Bi₂SeS₂ (space group R-3m), (0001) slab by r²SCAN+rVV10 -> IP 6.4 eV
Rb2BaO2 (space group Pbcn), (100) surface by r²SCAN -> IP 2.2 eV